PdCu₂ (space group I4/mmm) by r²SCAN => a-axis length 2.920 Å, cell parameter along the c axis 8.881 Å, mass density 10.24 g/cm3, mean nearest-neighbour (NN) spacing 2.496 Å, shortest interatomic contact 2.449 Å
ordered In₀.₂Ga₀.₈P₀.₈As₀.₂ (space group Cm), Sn atom occupying a Ga lattice site (site 3 of 4), 1/12 substitution by r²SCAN => a-axis length 13.13 Å, b-axis length 3.998 Å, cell parameter along the c axis 9.712 Å, mean distance between the dopant and its 4 nearest neighbours 2.563 Å, relative variation of the volume per atom 2.292 %
RhCo6Ni2Al3 (space group Fmmm) by r²SCAN => a-axis length 4.902 Å, b-axis length 7.821 Å, cell parameter along the c axis 14.72 Å
BaAu₂Sn (space group R3̄m), Zn atom occupying an Au lattice site, 1/16 substitution by r²SCAN => a-axis length 4.778 Å, cell parameter along the c axis 16.96 Å, mean distance between the dopant and its 10 nearest neighbours 3.149 Å, relative variation of the volume per atom 0.002 %
MgLa₃Al (space group Cmcm) by r²SCAN => a-axis length 5.553 Å, b-axis length 19.85 Å, cell parameter along the c axis 5.558 Å, mass density 5.074 g/cm3, mean nearest-neighbour (NN) spacing 3.310 Å, shortest interatomic contact 3.278 Å
Ti₄W₄C₅ (space group R3m), P atom occupying a C lattice site (site 2 of 3), 1/10 substitution by r²SCAN => a-axis length 6.140 Å, cell parameter along the c axis 14.78 Å, mean distance between the dopant and its 6 nearest neighbours 2.280 Å, relative variation of the volume per atom 3.960 %
wurtzite AlN (space group P63mc), Sb substituting for Al, 1 in 36 by r²SCAN => a-axis length 3.117 Å, cell parameter along the c axis 5.029 Å, mean distance between the dopant and its 4 nearest neighbours 2.234 Å, relative variation of the volume per atom 1.679 %
SnF3 (space group Fm-3m) by HSE06 => a-axis length 8.739 Å, mass density 3.497 g/cm3, mean nearest-neighbour (NN) spacing 2.028 Å, shortest interatomic contact 1.975 Å; vs measured: a = 8.321 Å (γ, ordered ReO3 type, 497 K, neutron powder diffraction)